Computed values

crystal & space group & theory & calculated Eg [eV] \\
\hline
hexagonal IrAl6Si2 & No. 189 & HSE06 & 0.00 \\
trigonal Sn2GeSSe5 & No. 156 & HSE06 & 0.58 \\